DFT results

a-Ga-Zn-O (cation ratio Ga:Zn = 1:1), Ga atom (bonded to 4 O; 3.84 Å from the defect) at interstitial H (charge -1; as H on metal; nearest metals Zn at 1.6 Å, Zn at 1.8 Å, Ga at 2.9 Å, Zn at 3.2 Å and Zn at 3.3 Å) | r2SCAN (remark: such values missed their lab check; a learned potential made the glass; usually not the lowest form at this charge) | quadrupole coupling C_Q of ⁷¹Ga -24.7 MHz | field-gradient asymmetry η 0.68
a-In-Ga-O (cation ratio In:Ga = 1:2), Ga atom (bonded to 5 O; to 4 O without the defect; 2.56 Å from the defect) at interstitial H (charge -1; as a hydroxyl; nearest metals Ga at 2.5 Å, Ga at 2.6 Å, In at 2.6 Å, Ga at 2.8 Å and In at 2.8 Å) | r2SCAN (remark: such values missed their lab check; a learned potential made the glass; metals trap two of the electrons, and in HSE06 such forms are almost never as stable as charge +1; includes a lasting rearrangement of the glass) | quadrupole coupling C_Q of ⁷¹Ga -24.1 MHz | field-gradient asymmetry η 0.21
amorphous In-Ga-Zn oxide (In:Ga:Zn = 1:3:2), Ga atom (bonded to 5 O; to 4 O without the defect; 2.92 Å from the defect) at an O vacancy (charge +2; the missing O was bonded to 2 Ga and 1 Zn; nearest metals Ga at 2.0 Å, Zn at 2.2 Å, Ga at 2.2 Å, Ga at 2.9 Å and Ga at 2.9 Å) | HSE06 on r²SCAN geometries (remark: such values missed their lab check; a learned potential made the glass) | quadrupole coupling C_Q of ⁷¹Ga -21.8 MHz
amorphous Ga-Zn oxide (Ga:Zn = 2:1), Ga atom (bonded to 4 O; 3.49 Å from the defect) at an O vacancy holding one H (charge -1; as H on metal; the missing O was bonded to 2 Ga and 2 Zn; nearest metals Ga at 1.8 Å, Zn at 2.1 Å, Zn at 2.1 Å, Ga at 2.4 Å and Ga at 3.3 Å) | r2SCAN (remark: such values missed their lab check; a learned potential made the glass; metals trap two of the electrons; includes a lasting rearrangement of the glass) | quadrupole coupling C_Q of ⁷¹Ga -18.3 MHz | field-gradient asymmetry η 0.50
amorphous In-Ga-Zn-O (In:Ga:Zn = 1:2:1), Ga atom (bonded to 5 O; to 4 O without the defect; 3.11 Å from the defect) at interstitial H (charge -1; as a hydroxyl; nearest metals Ga at 2.3 Å, Ga at 2.3 Å, Zn at 2.8 Å, Zn at 3.0 Å and In at 3.0 Å) | r2SCAN (remark: such values missed their lab check; a learned potential made the glass; metals trap two of the electrons, and in HSE06 such forms are almost never as stable as charge +1; includes a lasting rearrangement of the glass) | quadrupole coupling C_Q of ⁷¹Ga -20.0 MHz | field-gradient asymmetry η 0.83
a-Ga-Zn-O (cation ratio Ga:Zn = 5:1), Ga atom (with a share of the trapped electrons; neighbours O at 1.85, 1.88 and 1.90 Å; nearest metal Ga at 2.45 Å; 1.61 Å from the defect) at an O vacancy (charge 0; the missing O was bonded to 2 Ga and 1 Zn; nearest metals Ga at 1.6 Å, Ga at 1.6 Å, Zn at 2.3 Å, Ga at 2.9 Å and Ga at 3.2 Å) | LAK on r²SCAN geometries (remark: such values missed their lab check; a learned potential made the glass) | quadrupole coupling C_Q of ⁷¹Ga -21.1 MHz | field-gradient asymmetry η 0.56
amorphous In-Ga-Zn-O (In:Ga:Zn = 1:4:1), Ga atom (bonded to 5 O; 3.74 Å from the defect) at an O vacancy (charge 0; the missing O was bonded to 1 In, 1 Ga and 1 Zn; nearest metals Ga at 1.5 Å, In at 1.6 Å, Zn at 2.2 Å, Ga at 3.3 Å and Ga at 3.6 Å) | r2SCAN (remark: such values missed their lab check; a learned potential made the glass) | quadrupole coupling C_Q of ⁷¹Ga -9.5 MHz | field-gradient asymmetry η 0.37
amorphous In-Ga-Zn oxide (In:Ga:Zn = 2:3:1), Ga atom (bonded to 4 O at 1.83 to 1.88 Å) (the lower in coupling of 2 such), defect-free, quenched sample 8 | HSE06 on r²SCAN geometries (remark: such values missed their lab check; a learned potential made the glass) | quadrupole coupling C_Q of ⁷¹Ga -7.5 MHz
a-In-Ga-O (cation ratio In:Ga = 1:5), Ga atom (bonded to 4 O; 2.39 Å from the defect) at interstitial H (charge +1; as a hydroxyl; nearest metals Ga at 2.4 Å, Ga at 2.6 Å, Ga at 2.9 Å, Ga at 2.9 Å and In at 3.1 Å) | HSE06 on r²SCAN geometries (remark: such values missed their lab check; a learned potential made the glass; includes a lasting rearrangement of the glass) | quadrupole coupling C_Q of ⁷¹Ga -16.4 MHz
amorphous In-Ga oxide (In:Ga = 1:1), Ga atom (bonded to 4 O; 2.80 Å from the defect) at an O vacancy (charge +2; the missing O was bonded to 1 In and 2 Ga; nearest metals In at 2.2 Å, Ga at 2.4 Å, Ga at 2.8 Å, In at 2.9 Å and In at 3.4 Å) | LAK on r²SCAN geometries (remark: such values missed their lab check; a learned potential made the glass; includes a lasting rearrangement of the glass) | quadrupole coupling C_Q of ⁷¹Ga 19.7 MHz
amorphous In-Ga-Zn-O (In:Ga:Zn = 3:2:1), Ga atom (bonded to 4 O; 2.65 Å from the defect) at an O vacancy holding one H (charge -1; as H on metal; the missing O was bonded to 1 In, 2 Ga and 1 Zn; nearest metals Ga at 1.8 Å, Ga at 2.2 Å, In at 2.5 Å, Ga at 3.0 Å and Zn at 3.2 Å) | r2SCAN (remark: such values missed their lab check; a learned potential made the glass; it may ionize in a larger cell; metals trap two of the electrons, and in HSE06 such forms are almost never as stable as charge +1; includes a lasting rearrangement of the glass) | quadrupole coupling C_Q of ⁷¹Ga 8.4 MHz | field-gradient asymmetry η 0.82
amorphous InGaZnO4 of low density (5.24 g/cm³), Ga atom (bonded to 4 O; 3.41 Å from the defect) at an O vacancy holding two H (charge 0; as two H on metals; the missing O was bonded to 1 In, 1 Ga and 1 Zn; nearest metals Ga at 1.7 Å, Zn at 2.0 Å, In at 2.6 Å, Zn at 3.0 Å and In at 3.6 Å) | HSE06 on r²SCAN geometries (remark: such values missed their lab check; a learned potential made the glass; includes a lasting rearrangement of the glass) | quadrupole coupling C_Q of ⁷¹Ga 22.1 MHz
amorphous Ga2O3 (a-Ga2O3), Ga atom (bonded to 5 O; 3.68 Å from the defect) at an O vacancy holding two H (charge 0; as two H on metals; the missing O was bonded to 3 Ga; nearest metals Ga at 1.8 Å, Ga at 1.9 Å, Ga at 2.0 Å, Ga at 2.8 Å and Ga at 3.2 Å) | r2SCAN (remark: such values missed their lab check; a learned potential made the glass) | quadrupole coupling C_Q of ⁷¹Ga 20.4 MHz | field-gradient asymmetry η 0.52
amorphous In-Ga-Zn-O (In:Ga:Zn = 5:1:6), Ga atom (bonded to 4 O; 3.06 Å from the defect) at interstitial H (charge +1; as a hydroxyl; nearest metals In at 2.6 Å, Zn at 2.7 Å, In at 2.8 Å, In at 2.8 Å and Ga at 2.9 Å) | HSE06 on r²SCAN geometries (remark: such values missed their lab check; a learned potential made the glass) | quadrupole coupling C_Q of ⁷¹Ga -17.3 MHz
a-In-Ga-O (cation ratio In:Ga = 3:1), Ga atom (bonded to 4 O; 3.21 Å from the defect) at interstitial H (charge -1; as a hydroxyl; nearest metals Ga at 2.7 Å, Ga at 2.7 Å, In at 2.8 Å, In at 2.8 Å and Ga at 3.2 Å) | HSE06 on r²SCAN geometries (remark: such values missed their lab check; a learned potential made the glass; metals trap two of the electrons, and in HSE06 such forms are almost never as stable as charge +1; includes a lasting rearrangement of the glass; the sign means little, as η is near 1) | quadrupole coupling C_Q of ⁷¹Ga 14.5 MHz
amorphous In-Ga-Zn oxide (In:Ga:Zn = 1:3:6), Ga atom (bonded to 4 O; to 5 O without the defect; 3.11 Å from the defect) at an O vacancy holding two H (charge +2; as one H on metal and a hydroxyl; the missing O was bonded to 3 In and 1 Zn; nearest metals In at 2.2 Å, In at 2.4 Å, Zn at 2.5 Å, In at 3.1 Å and In at 3.2 Å) | r2SCAN (remark: such values missed their lab check; a learned potential made the glass) | quadrupole coupling C_Q of ⁷¹Ga -19.4 MHz | field-gradient asymmetry η 0.73
amorphous In-Ga-Zn-O (In:Ga:Zn = 10:1:1), Ga atom (bonded to 5 O; 3.50 Å from the defect) at interstitial H (charge -1; as H on metal; nearest metals In at 1.8 Å, Zn at 2.7 Å, In at 2.9 Å, In at 3.3 Å and Ga at 3.3 Å) | LAK on r²SCAN geometries (remark: such values missed their lab check; a learned potential made the glass; the structure isn't a minimum in HSE06; usually not the lowest form at this charge) | quadrupole coupling C_Q of ⁷¹Ga 22.9 MHz
amorphous In-Ga-Zn-O (In:Ga:Zn = 1:1:2), Ga atom (neighbours O at 1.91, 1.92, 1.95 and 1.96 Å; H at 1.66 Å; nearest metal Ga at 3.17 Å; 1.66 Å from the defect) at interstitial H (charge -1; as H on metal; nearest metals Ga at 1.7 Å, In at 1.9 Å, Zn at 2.8 Å, Zn at 2.9 Å and Zn at 3.2 Å) | LAK on r²SCAN geometries (remark: such values missed their lab check; a learned potential made the glass; usually not the lowest form at this charge) | quadrupole coupling C_Q of ⁷¹Ga -15.7 MHz | field-gradient asymmetry η 0.59
a-In-Ga-O (cation ratio In:Ga = 2:1), Ga atom (bonded to 4 O; 3.62 Å from the defect) at an O vacancy holding one H (charge +1; as H on metal; the missing O was bonded to 4 In; nearest metals In at 2.2 Å, In at 2.2 Å, In at 2.5 Å, In at 2.6 Å and Ga at 3.6 Å) | LAK on r²SCAN geometries (remark: such values missed their lab check; a learned potential made the glass) | quadrupole coupling C_Q of ⁷¹Ga 21.1 MHz
amorphous In-Ga-Zn oxide (In:Ga:Zn = 1:1:4), Ga atom (bonded to 4 O; 3.63 Å from the defect) at interstitial H (charge +1; as a hydroxyl; nearest metals Zn at 2.4 Å, In at 2.5 Å, Zn at 2.5 Å, In at 2.6 Å and Zn at 2.7 Å) | HSE06 on r²SCAN geometries (remark: such values missed their lab check; a learned potential made the glass; includes a lasting rearrangement of the glass) | quadrupole coupling C_Q of ⁷¹Ga -16.9 MHz
amorphous Ga-Zn oxide (Ga:Zn = 1:2), Ga atom (bonded to 4 O at 1.81 to 1.87 Å), defect-free, quenched sample 7 | HSE06 on r²SCAN geometries (remark: such values missed their lab check; a learned potential made the glass) | quadrupole coupling C_Q of ⁷¹Ga 11.8 MHz